crystal & space group & case & method & remark & result \\
\hline
amorphous Ir$_{65}$B$_{35}$ (a-Ir$_{65}$B$_{35}$) & - & rapidly cooled from the liquid state & GGA-PBEsol & a learned potential made the glass & characteristic distance from B to its nearest B neighbour 2.47 Å; representative nearest-Ir distance for B atoms 2.10 Å; characteristic distance from Ir to its nearest Ir neighbour 2.65 Å \\
rhodium & Fm$\bar{3}$m & randomly located boron interstitial defects (B_i), defect-to-lattice-site ratio 5.8:100 & GGA-PBEsol & - & typical B–B NN distance 3.56 Å; typical d$_{NN}$(B→Rh) 2.02 Å; typical Rh–Rh NN distance 2.61 Å \\